Simulation summary

We ran DFT (r2SCAN) on a neutral Er vacancy (VEr) in hexagonal ErPdSn (space group P-62m) (erbium-rich environment) and found that its formation energy without structural relaxation is 3.64 eV and its change in net magnetisation with 4f moments omitted is 0.0 Bohr magnetons.
We ran DFT (r2SCAN) on orthorhombic BaAg2GaSn(011) surface (space group Imm2) (outermost layer a half layer of Ba, subsurface Sn) and found that its workfunction is 2.76 eV.
When C on O's site in two-layer pseudowollastonite (CaSiO3) (space group C2/c) (site 8f at 0.11 0.31 0.75) is calculated with r2SCAN with HSE06 band edges (remark: further charges may be stable), the no. of unpaired electrons for defect charge -2 is 0.00.
We ran DFT (r2SCAN) on hexagonal ErMn2(10-10) surface (space group P63/mmc) (outermost layer Er2Mn, subsurface Mn) and found that its vertical relaxation of surface manganese (negative towards the centre of the slab) is -0.07 angstrom and its vertical relaxation of surface erbium (negative towards the centre of the slab) is -0.01 angstrom.
When Ti on the Al site (TiAl) in hexagonal barium aluminate (space group P63) (on the 6c site with fractional coordinates (0.15, 0.33, 0.7)) is calculated with r2SCAN with HSE06 band edges, the zero-phonon energy for hole capture at a centre of charge 0 is 4.91 eV, the reorganization energy for hole capture by the q = 0 defect is 1.67 eV, the mean phonon energy ħω for hole capture at q = 0 is 66 meV, the lower limit on the Huang–Rhys factor for hole capture by a center of charge 0 is 25.2, the classical activation barrier to radiationless hole capture at a centre of charge 0 is 1.58 eV and the emission peak energy for radiative hole capture in charge state 0 is 3.24 eV.
When Cl on O's site in beta-PbO (space group Pbcm) (in the growth that favours it most) is calculated with r2SCAN+rVV10 with HSE06 band edges (remark: further charges may be stable), the defect formation energy at mid-gap is 1.03 eV.
When vacancy-mediated Cl self-diffusion in CsCl-type cesium chloride (charge state +1) is calculated with CCSD(T) embedded in RPA+ (remark: not checked against measurements), the migration barrier for the shortest hop (4.14 Å) is 0.33 eV.
When a single ruthenium impurity atom in monoclinic ordered NiGe0.5Si0.5 (space group P21/m) is calculated with DFT (r2SCAN) (remark: it replaces Ni), the dissolution energy at saturation is 0.14 eV and the volume difference relative to the pure host is 4.0 Å³ per solute atom.